DFT results

crystal & system & method & remark & depth coordinate of the projectile at time 31.1 fs [Å] & depth coordinate of the projectile at time 45.6 fs [Å] \\
\hline
clean (100) surface of silicon with buckled dimers in a p(2×2) arrangement & one impact of a neutral 50 eV Ne atom, incident along the normal, aimed at a point 0.1 Å from the highest Si atom, on a line that passes 0.10 Å from Si at the top and 1.82 Å from Si 1.4 Å below the top, slab at 0 K, depths below the host's highest atom, negative above it & r²SCAN molecular dynamics & the pseudopotentials make the closest collision's repulsion too low; the slab is thin for this impact; one trajectory, not a mean & -1.16 & -1.67 \\